Crystal & Symmetry & System & Method & Remark & Energy of substitution [eV] \\
\hline
Ti$_{2}$NbMn$_{3}$ & P4/mmm, No. 123 & vanadium replacing titanium, substituted fraction x = 1/8 & DFT (r2SCAN) & doubtful & 0.03 \\
Ti$_{5}$In$_{3}$ & Cmmm, No. 65 & tin replacing indium (next to 4 In and 8 Ti), substituted fraction x = 1/12 & optB88-vdW & doubtful: it includes the strain energy of another functional's geometry & -0.19 \\
Al$_{3}$BP$_{3}$As & Pmm2, No. 25 & selenium replacing arsenic, substituted fraction x = 1/4 & DFT (r2SCAN) & - & 0.23 \\
TiPd$_{4}$Au$_{3}$ & C2/m, No. 12 & indium replacing gold (next to 4 Au and 8 Pd), substituted fraction x = 1/12 & hybrid DFT (HSE06) & doubtful: it includes the strain energy of another functional's geometry & -1.50 \\
ordered Sn$_{0.5}$Ge$_{0.5}$O$_{2}$ & Pmmm, No. 47 & bismuth replacing tin (site 2 of 2), substituted fraction x = 1/6 & DFT (r2SCAN) & - & 4.07 \\
rutile SnO2 & P42/mnm & Se substituting for Sn, 1 in 8 & DFT (PBEsol) & - & 3.95 \\
anti-ThCr2Si2-type La$_{2}$BiO$_{2}$ & - & carbon replacing oxygen, substituted fraction x = 1/10 & SevenNet-0 (machine-learned potential) & doubtful & 7.69 \\
chalcopyrite magnesium silicon diphosphide & - & scandium replacing magnesium, substituted fraction x = 1/16 & MACE-MPA-0 (machine-learned potential) & - & -0.43 \\
L12 Pt$_{3}$Sn & Pm$\bar{3}$m, No. 221 & aluminum replacing platinum, substituted fraction x = 1/24 & DFT-LDA & doubtful: it includes the strain energy of another functional's geometry & -0.52 \\
ScAsTe & P4/nmm, No. 129 & germanium replacing arsenic, substituted fraction x = 1/8 & DFT (r2SCAN) & doubtful & 0.49 \\
tantalum tetratelluride & C2/c, No. 15 & magnesium replacing tantalum, substituted fraction x = 1/6 & DFT (PBEsol) & doubtful & 0.52 \\
Hf$_{2}$AlGe$_{4}$ & P$\bar{4}$m2, No. 115 & tungsten replacing hafnium, substituted fraction x = 1/8 & optB88-vdW & doubtful: it includes the strain energy of another functional's geometry & 2.34 \\
η2-AlCu & - & tin replacing copper (site 3 of 3), substituted fraction x = 1/15 & hybrid DFT (HSE06) & doubtful & 2.55 \\
Cr$_{2}$Ta$_{2}$C$_{3}$ & P$\bar{1}$, No. 2 & zirconium replacing tantalum, substituted fraction x = 1/10 & r2SCAN+SOC & doubtful: it includes the strain energy of another functional's geometry & -0.63 \\
CaMgAsO4F & C2/c & Sb substituting for As, 1 in 4 & hybrid DFT (HSE06) & - & 1.42 \\
cadmium diarsenide & I4$_{1}$22, No. 98 & hafnium replacing cadmium, substituted fraction x = 1/8 & rSCAN & doubtful: it includes the strain energy of another functional's geometry & 0.90 \\
α-phosphorus(V) nitride & C2/c, No. 15 & carbon replacing nitrogen (site 2 of 3), substituted fraction x = 1/20 & BLYP & doubtful: it includes the strain energy of another functional's geometry & 3.11 \\
PdPtNi$_{2}$Ge$_{2}$ & P4mm, No. 99 & copper replacing palladium, substituted fraction x = 1/4 & DFT (PBEsol) & - & 1.30 \\
ordered MoVS$_{2.5}$Se$_{1.5}$ & Pm, No. 6 & niobium replacing vanadium (next to 1 S and 5 Se), substituted fraction x = 1/4 & r2SCAN+rVV10 & - & -0.38 \\
CaY$_{3}$ & P6$_{3}$/mmc, No. 194 & barium replacing calcium, substituted fraction x = 1/6 & DFT (PBEsol) & - & 0.29 \\
Heusler ZrAu2In & Fm-3m & Zn substituting for Au, 1 in 16 & DFT (PBEsol) & doubtful & 0.92 \\
PtPd$_{4}$Ni$_{4}$ & I4/mmm, No. 139 & gold replacing nickel, substituted fraction x = 1/12 & TM & doubtful: it includes the strain energy of another functional's geometry & 0.30 \\
Ti$_{2}$Ga & Cmcm, No. 63 & hafnium replacing titanium (next to 4 Ga and 8 Ti), substituted fraction x = 1/24 & hybrid DFT (HSE06) & - & 0.59 \\
Sr$_{5}$RhAg$_{2}$ & P$\bar{1}$, No. 2 & gold replacing rhodium, substituted fraction x = 1/4 & DFT (PBEsol) & - & -1.23 \\
SrZnBiF & P4/nmm, No. 129 & tellurium replacing bismuth, substituted fraction x = 1/8 & r2SCAN+rVV10+SOC & doubtful & -0.50 \\
Cu$_{3}$SbTe$_{4}$ & I$\bar{4}$2m, No. 121 & silver replacing copper (site 2 of 2), substituted fraction x = 1/12 & DFT (PBEsol) & - & 0.17 \\
Pb$_{5}$Sn$_{2}$S$_{5}$Se$_{2}$ & Cm, No. 8 & bismuth replacing lead (site 1 of 5), substituted fraction x = 1/15 & PET-MAD-S 1.6 (machine-learned potential) & - & 0.90 \\
AgAuS$_{2}$ & P$\bar{1}$, No. 2 & cadmium replacing silver, substituted fraction x = 1/9 & DFT (r2SCAN) & - & -0.69 \\
Sr$_{2}$IrAuC & P4/mmm, No. 123 & potassium replacing strontium, substituted fraction x = 1/12 & DFT (PBEsol) & - & 1.79 \\
Au$_{3}$Ag & Cmmm, No. 65 & lithium replacing silver, substituted fraction x = 1/8 & DFT (PBEsol) & - & -1.07 \\
ordered In$_{0.25}$Ga$_{0.75}$S & R3m, No. 160 & tin replacing gallium (site 1 of 3), substituted fraction x = 1/12 & rVV10 & - & 1.57 \\
Ca$_{2}$FeN$_{2}$ & C2/m, No. 12 & phosphorus replacing nitrogen (next to 2 Fe), substituted fraction x = 1/12 & r2SCAN+rVV10 & not the ground state; doubtful: it includes the strain energy of another functional's geometry & 0.76 \\